Crystal  Case  Functional  sum of B atomic spin populations [electrons]  sum of C atomic spin populations [electrons]  sum of N atomic spin populations [electrons]  sum of O atomic spin populations [electrons]
c-boron nitride  (C(N) + O(N)) complex, +1 charge state, S = 1/2, symmetry close to C1  DD-PBE0 on HSE06 geometries  0.20  0.35  0.44  0.00